Computed values

When Ca4DyO5 [P63/mmc] is calculated with DFT (r2SCAN), the V/N is 13.8 Å^3/atom. When κ-Al2O3 is calculated with hybrid DFT (HSE06), the largest eigenvalue of the κl tensor at 300 K (HSE06 + BTE) is 10.21 W/m·K.